LAK run on aluminum monoxycarbide (I-42d, #122), (110)-oriented surface, 4.7 Å film finished: electron affinity = 4.07 eV
MS1 run on CoAl5 (I4/mcm), Cu substituting for Co, 1 in 4 finished: density of states within about 0.4 eV of the Fermi level = 0.306 states/eV per atom
TASK run on GaAl4PSb4 (Imm2, #44), (100)-oriented surface, 4.3 Å film finished: electron affinity = 3.18 eV
LDA run on Ti8Al7Ge (Fmmm), middle pair finished: density of states within about 0.4 eV of the Fermi level = 0.835 states/eV per atom